formula  symmetry  case  theory  remark  surface energy σ [J/m²]
CeCu2Si2  I4/mmm  (100) face, 8.1 Å film  HISS  doubtful: it includes the strain energy of another functional's geometry  1.85
Ta2C  P-31m  (10-10) surface, 17.1 Å film  r²SCAN+SOC  doubtful: it includes the strain energy of another functional's geometry  3.53